DFT results

Formula; Space group; Case; Theory; Result; experimental value
proustite (Ag3AsS3); -; -; hybrid DFT (HSE06); "modulus of elasticity (HSE06) 22 GPa; rigidity modulus 8 GPa; bulk modulus 26 GPa; modulus of rigidity for the most compliant shear plane and direction 4.9 GPa; ratio of minimum linear compressibility to volume compressibility 2.4 %"; shear modulus = 11 GPa (proustite, single crystal, 298 K, isotropic average), bulk modulus = 36.8 GPa (proustite, single crystal, 298 K, adiabatic)
cubic Mn6FeGaN2; Fm-3m, cubic; -; r²SCAN+DMFT at 600 K with a fixed double counting; magnetic-ion contribution to the states at the poorer edge of the DMFT gap (0 if there is no gap or a wide band sets it) 0.00 %; -
orthorhombic K2NaAlAs2; Ibam, orthorhombic; -; r²SCAN+rVV10; "ρ 2.89 g/cm³; ΔE vs. competing phases -64 meV atom⁻¹; atomisation energy per atom 2.87 eV atom⁻¹"; density = 2.85 g/cm³ (orthorhombic, X-ray density)
cubic Mg4Rh7P6; Im-3m, cubic; (100) slab; DFT (r2SCAN); γ_surf 1.57 J m⁻²; -
Tl2SnSb2Se6; P-3; -; r²SCAN+rVV10; average volume per atom 29.9 Å³ per atom; -
olivine-type CaMgGeO4; -; -; DFT (r2SCAN); heat of formation -2.69 eV atom⁻¹; -
monoclinic CaLaMgTaO6; Pc, monoclinic; -; DFT (r2SCAN); average volume per atom 12.3 Å³ per atom; -
rhombohedral YBiO3; R3c, rhombohedral; -; r²SCAN+rVV10; total magnetic moment per atom 0.00 μB/atom; -
orthorhombic MgV2O5; Cmcm, orthorhombic; bands: r2scan, kelvin: 600; r²SCAN+DMFT on the frontier bands at 600 K, paramagnetic; "paramagnetic DMFT energy gap in a low-energy model of the frontier bands 3.5 eV; screened local moment along a single axis in paramagnetic frontier-band DMFT 1 μ_B"; -
tetragonal Cs2Na4Co2O5; P42/mnm, tetragonal; -; r²SCAN+rVV10; "ρ 4.33 g/cm³; ΔE vs. competing phases -6 meV atom⁻¹; atomisation energy per atom 3.74 eV atom⁻¹"; -
cubic AcAs; Fm-3m, cubic; -; hybrid DFT (HSE06); theoretical direct band gap 0.73 eV; -
tetragonal MgAl2Te4; I-4, tetragonal; (102) slab; DFT (r2SCAN); γ_surf 0.45 J m⁻²; -
LuInO3; Ibca; -; r²SCANh; average volume per atom 13.5 Å³ per atom; -
K2NiF4-type Ba2RuO4; I4/mmm; -; DFT (r2SCAN); "rigidity modulus 58 GPa; Young's modulus E 149 GPa"; -
orthorhombic Ti2Pd2Au; Cmcm, orthorhombic; (110) slab; DFT (r2SCAN); γ_surf 1.83 J m⁻²; -
monoclinic KYBeF6; P21/m, monoclinic; gap: G0W0; the Bethe-Salpeter equation (on r²SCAN's bands); "BSE binding energy of the lowest singlet exciton 2.550 eV; energy of the first bright exciton relative to the lowest singlet exciton 335 meV; offset above S_1 of the lowest singlet exciton that is not optically dark 335 meV; total oscillator strength density of the lowest-lying bright exciton 0.25 per nm³; oscillator strength f of the lowest-energy bright exciton, maximized over light polarization 0.7 per nm³; singlet–triplet energy gap ΔE_ST 117.0 meV"; -
triclinic RbHSeO3; P-1, triclinic; -; AFQMC on cohesion (against r²SCAN); AFQMC correction to the cohesive energy 0.01 eV atom⁻¹; -
Zr2Fe3Si; P63/mmc; -; PBEsol+DMFT at 600 K with a fixed double counting; "magnetic-ion contribution to the states at the poorer edge of the DMFT gap (0 if there is no gap or a wide band sets it) 0.00 %; average long-lived magnetic moment of the Fe atoms from DMFT 1.05 μ_B"; -
CuMg2InSe4; I-42m; -; DFT (r2SCAN); "ρ 4.43 g/cm³; ΔE vs. competing phases 20 meV atom⁻¹; atomisation energy per atom 3.47 eV atom⁻¹"; -
orthorhombic CaTcO3; Pnma, orthorhombic; -; DFT (r2SCAN); compression modulus 190 GPa; -
AcNb4O6; P4/mmm; -; PBEsol+DMFT at 600 K, paramagnetic; "mass enhancement m*/m from DFT+DMFT 1.17; Sommerfeld constant per formula unit calculated within DMFT 18.7 mJ/(mol K²); instantaneous local moment (DFT+DMFT) 1.569 μ_B; long-time μ_loc (DMFT) 0.20 μ_B; paramagnetic DMFT band gap 0.0 eV"; -
tetragonal La2PbH2; I4/mmm, tetragonal; -; DFT (r2SCAN); heat of formation -0.81 eV atom⁻¹; -
Mn2Al5; P63/mmc; -; PBEsol+DMFT at 600 K with a fixed double counting, paramagnetic; "paramagnetic DMFT band gap 0.0 eV; max. local √⟨m_z²⟩ (DMFT) 2.41 μ_B; maximum single-axis long-lived local moment of the paramagnetic phase from DMFT 1.64 μ_B"; -
MnIr4; I4/m; -; DFT (r2SCAN); compression modulus 298 GPa; -